Simulation summary

formula & symmetry & case & theory & remark & result \\
\hline
monoclinic zirconia & No. 14 & Mo_Zr center, charge -1, spin 3/2, about C1 symmetry, nucleus: O with 2 Zr at 2.04 to 2.08 Å and 1 Mo at 2.06 Å, 2.06 Å from the atom with the most spin & HSE06 & - & isotropic ¹⁷O hyperfine coupling a 0.33 MHz; axial ¹⁷O hyperfine coupling b (A∥ = a + 2b) 1.79 MHz; net spin on the atom (in its Voronoi cell) 0.069 electrons; net p spin on the atom (in its PAW sphere) 0.017 electrons \\
m-HfO2 (P21/c) with 6.25% Se on the anion sublattice & - & stress-free, Hf32O60Se4 cell & r2SCAN+rVV10 & - & mean bond length of Se 2.690 Å \\
orthorhombic antipolar ZrO2 (space group No. 61, Pbca) containing holmium on 18.8% of its cation sites and charge-balancing oxygen vacancies on 4.69% of its O sites & - & stress-free, one quasi-random Zr26Ho6O61 cell & HSE06 on r2SCAN+rVV10 geometries & not checked against measurements; the polar phase is strongly distorted; a more distorted form of the stress-free polar phase is lower; the antipolar phase is strongly distorted; a more distorted form of the stress-free antipolar phase is lower; 4f levels left out & highest filled level relative to the polar Pca21 phase's (aligned at the anions) -0.01 eV; lowest empty level relative to the polar Pca21 phase's (aligned at the anions) -0.02 eV \\
Mo3Si (trimolybdenum silicide) & No. 223 & Cr3Si-type structure, in tension along [100], other stresses relaxed & r2SCAN & - & true tensile stress (at 15% tensile strain) 35.4 GPa; true tensile stress (at 17.5% tensile strain) 37.0 GPa \\
Ni3Al & Pm-3m & interstitial Br, most stable site, Br next to 6 Ni, host Ni displaced off the lattice sites, Br taken from HBr with release of H2 & RPBE on rescaled r2SCAN geometries & not checked against measurements; run without spin, though r2SCAN would give the crystal moments; the small cell strains the interstitial, raising its energy & solution energy (without zero-point energy) 6.01 eV; solution energy (with zero-point energy from r2SCAN) 6.03 eV \\
corundum (alumina) & - & Ta_i center, net spin 1 μB at charge +2 and 2 μB at charge +1 & DD-r2SCAN & one charge is never the lowest (negative U); such values missed their lab check & vertical emission energy if radiative (electron capture at charge +2) 2.70 eV; vertical photoionization energy (electron release from charge +1) 5.02 eV; vertical emission energy if radiative (hole capture at charge +1) 5.13 eV; vertical photoionization energy (hole release from charge +2) 7.45 eV \\
CoCl2(10-14) surface & - & reaction Co(OH)* + Cl* → Co vacancy + CoCl(OH)(g) at a top Co atom (originally bonded to 5 Cl), 1.49 nm² cell & r2SCAN+rVV10 & not checked against measurements & desorption energy of the etch product 3.31 eV \\
TaN & Fm-3m & free-standing 1.14 nm thick (111) film, 9 atomic layers, both faces Ta-terminated, 300 K, current along [10-1] & PBEsol + non-self-consistent spin-orbit coupling on rescaled r2SCAN geometries & not checked against measurements & ballistic conductance per width 13.5 G₀/nm; ballistic conductance per cross-sectional area 0.921 ×10¹⁵ S/m²; ratio to the bulk's ballistic conductance per area 0.585; ratio to the bulk's conductivity (at the same constant relaxation time) 0.332 \\